First-principles data

- KS₂Tm (R3̄m): DFT-PBEsol density of states within about 0.2 eV of the Fermi level 2.129 states/eV per atom, mean Fermi velocity 0.475 10⁵ m/s, spin polarisation near the Fermi level -95.41 %, largest spin moment on one atom 1.670 μB
- CSi₆Sn₃ (Imm2): TASK density of states within about 0.2 eV of the Fermi level 0.120 states/eV per atom
- InPSTe₂ (Imm2), at 2 GPa: OFR2 density of states within about 0.2 eV of the Fermi level 0.401 states/eV per atom
- Ba₂IrO₄ (I4/mmm): DFT-PBEsol density of states within about 0.2 eV of the Fermi level 0.522 states/eV per atom
- TiRh3 (Pm-3m): BLYP density of states within about 0.2 eV of the Fermi level 0.920 states/eV per atom, mean Fermi velocity 4.088 10⁵ m/s
- AgCu₃Mo₂Nb₂ (P4mm), +1.6% biaxial strain in the (001) plane: DFT (r2SCAN) density of states within about 0.2 eV of the Fermi level 0.729 states/eV per atom, energy relative to the unstrained cell 6.905 meV/atom, mean in-plane stress, positive in tension 4.741 GPa
- ordered Hf₀.₇₅Zr₀.₂₅Fe (P4/mmm): DFT-PBEsol density of states within about 0.2 eV of the Fermi level 0.462 states/eV per atom
- FeZn (P4/mmm): MS-PBEl density of states within about 0.2 eV of the Fermi level 0.395 states/eV per atom, mean Fermi velocity 5.686 10⁵ m/s, spin polarisation near the Fermi level -27.23 %, largest spin moment on one atom 2.511 μB
- alpha-tungsten carbide, -2.4% uniaxial strain along [1-100]: MN15-L density of states within about 0.2 eV of the Fermi level 0.118 states/eV per atom
- IrSn (Pm3̄m): optB88-vdW density of states within about 0.2 eV of the Fermi level 1.078 states/eV per atom, mean Fermi velocity 3.905 10⁵ m/s
- Ag₂AlCu (P4/mmm): HISS (remark: doubtful: it relaxed to a cell whose proportions differ from the given one's by over 8%) density of states within about 0.2 eV of the Fermi level 0.217 states/eV per atom, mean Fermi velocity 13.90 10⁵ m/s, elastic constant C11 149.0 GPa, elastic constant C12 63.39 GPa, elastic constant C13 112.8 GPa, elastic constant C33 99.17 GPa
- Au₃Pd₄Ta₂ (C2/m): DFT (r2SCAN) density of states within about 0.2 eV of the Fermi level 0.305 states/eV per atom